Simulation summary

| formula | symmetry | system | functional | result |
|---|---|---|---|---|
| In₃GaSe₄ | I422 | +2.4% biaxial strain in the (110) plane | PBE | E_strain 5.235 meV/atom; ⟨σ∥⟩ (tension positive) 1.200 GPa |
| CdHgSSe | R3m | -1.5% uniaxial strain along [0001] | PBE | E_strain 1.173 meV/atom; longitudinal stress in uniaxial tension (+) or compression (−) -0.858 GPa |
| RhIrO₄ | Cmmm | +0.8% uniaxial strain along [001] | MACE-MPA-0 (machine-learned potential) | E_strain 0.755 meV/atom; longitudinal stress in uniaxial tension (+) or compression (−) 2.756 GPa |
| HgZn₃S₄ | P3m1 | +2% biaxial strain in the (10-10) plane | Stillinger-Weber (force field) | E_strain 5.794 meV/atom; ⟨σ∥⟩ (tension positive) 2.135 GPa |
| 2H-CuAlO₂ | - | +2% biaxial strain in the (0001) plane, other dimensions held | CHGNet 0.3.0 (machine-learned potential) | E_strain 6.873 meV/atom; ⟨σ∥⟩ (tension positive) 5.107 GPa |
| wurtzite InN | P6₃mc | +1.5% shear strain between [11-20] and [0001] | GFN1-xTB (tight binding) | E_strain 0.280 meV/atom; shear component of the stress tensor 0.343 GPa |
| Ti₂VCN₂ | P3̄m1 | +1.6% uniaxial strain along [0001], other dimensions held | GFN1-xTB (tight binding) | E_strain 2.839 meV/atom; longitudinal stress in uniaxial tension (+) or compression (−) 5.614 GPa |
| WTe₂ | - | atomically thin sheet, +1% biaxial strain in its plane | optB86b-vdW | E_strain 2.350 meV/atom; average in-plane stress σ2D (+ tensile, − compressive) 1.061 N/m |
| MoSeTe | P6̄m2 | +2% biaxial strain in the (0001) plane | LDA | E_strain 9.754 meV/atom; ⟨σ∥⟩ (tension positive) 3.744 GPa |
| berlinite (AlPO4) | P3121 | +1.6% biaxial strain in the (0001) plane | PBEsol | E_strain 0.742 meV/atom; ⟨σ∥⟩ (tension positive) 0.941 GPa |
| zircon-type ScPO4 | I41/amd | +0.75% uniaxial strain along [110] | PET-OMat-S (machine-learned potential) | E_strain 0.208 meV/atom; longitudinal stress in uniaxial tension (+) or compression (−) 0.803 GPa |
| In₂GaAlO₆ | Cm | +1% biaxial strain in the (001) plane | LDA | E_strain 1.582 meV/atom; ⟨σ∥⟩ (tension positive) 2.248 GPa |
| w-BN | - | +2% uniaxial strain along [0001], other dimensions held | non-SCC DFTB (tight binding) | E_strain 5.072 meV/atom; longitudinal stress in uniaxial tension (+) or compression (−) 12.16 GPa |
| GeSc2Se2Te2 | I-4m2 | +1.6% biaxial strain in the (001) plane | SevenNet-l3i5 (machine-learned potential) | E_strain 4.959 meV/atom; ⟨σ∥⟩ (tension positive) 1.780 GPa |
| SnSi₃ | P4̄m2 | +1.5% biaxial strain in the (001) plane | r²SCAN | E_strain 4.485 meV/atom; ⟨σ∥⟩ (tension positive) 2.042 GPa |
| zinc-blende InP | F-43m | -2% biaxial strain in the (001) plane | PBE | E_strain 5.823 meV/atom; ⟨σ∥⟩ (tension positive) -1.797 GPa |